DFT results

r2SCAN meta-GGA gives an O atom (bonded to 1 In and 3 Zn; to 1 In and 2 Zn without the defect; 2.75 Å from the defect) at interstitial H (charge -1; as H on metal; nearest metals Zn at 1.6 Å, In at 1.9 Å, Zn at 2.6 Å, Ga at 3.0 Å and In at 3.3 Å) in a-InGaZnO4 (remark: such values missed their lab check; a learned potential made the glass; usually not the lowest form at this charge) a C_Q (e²qQ/h) of ¹⁷O of 2.68 MHz and a quadrupolar asymmetry of 0.82.